Computed values

## Nb [Im-3m], interstitial B, under 1 bar each of B2H6 and H2, if no compound forms
DFT (r2SCAN) results
remark: this method missed its lab check on heats of solution; beyond the dilute limit, so only a formal value
log₁₀ solubility of B (B/host atomic ratio) at 100 °C: 7.6
log₁₀ solubility of B (B/host atomic ratio) at 400 °C: 6.7
log₁₀ solubility of B (B/host atomic ratio) at 800 °C: 6.4